Q: What does r2SCAN meta-GGA give for the V_Si–O complex in nickel disilicide (NiSi$_{2}$) (Fm-3m) (1 Si and 2 Ni around the oxygen atom) (remark: not checked against measurements)?
A: The binding energy of interstitial O to the vacancy (positive if they attract, without zero-point energy) is 0.24 eV and the binding energy of interstitial O to the vacancy (positive if they attract, with zero-point energy) is 0.26 eV.

Q: What does RPBE on rescaled r²SCAN geometries give for the V_N–O complex in Ta$_{5}$N$_{6}$ (P6$_{3}$/mcm) (5 Ta and 1 N around the oxygen atom) (remark: not checked against measurements; the real crystal is probably full of vacancies, unlike this ideal one)?
A: The binding energy of interstitial O to the vacancy (positive if they attract, without zero-point energy) is 4.26 eV and the binding energy of interstitial O to the vacancy (positive if they attract, with zero-point energy from r2SCAN) is 4.29 eV.